Q: What does DFT-r2SCAN give for Be interstitial in a-Ti35Al15N50 (seeded in the largest open-volume sites and relaxed, site-averaged) (remark: a learned potential made the glass)?
A: The local magnetic moment of Be at the transition state of the lowest-barrier jump is 0 μ_B and the Be nearest-neighbor distance in the transition state of the easiest hop is 1.66 angstrom.

Task: estimate the transition-state theory on ωB97M-V//r²SCAN+rVV10 with a CCSD(T) cluster correction result for the etch step (*Si)2(*SiF)SiF + HF(g) → (*Si)2SiF2 + *SiHF (HF breaking the Si-Si dimer bond) on Si(100)-(2×1) passivated with one F per dimer atom (two per dimer) (surface area of 1.18 nm² per cell) (remark: r2SCAN+rVV10 missed its lab check on barriers).
Answer: log10 of the unimolecular rate constant in s⁻¹ at 25 °C, adsorbed state to transition state -17.0, log10 of the unimolecular rate constant in s⁻¹ at 250 °C, adsorbed state to transition state -4.4 and log10 of the unimolecular rate constant in s⁻¹ at 600 °C, adsorbed state to transition state 2.4